First-principles data

vdW-DF-C09 run on IrPtRu2Ni4Si4 in I4mm (remark: doubtful: it includes the strain energy of another functional's geometry) finished: mixing energy relative to PtRuNi2Si2 and IrRuNi2Si2 in the P4mm structure = -1.782 meV/atom